DFT results

compound  method  remark  hole barrier from the lower sheet into the upper [eV]
vertical MoS2/HfSeS heterostructure of monolayers  r2SCAN+rVV10 with HSE06 band edges  this method failed a lab check: barrier for holes  0.110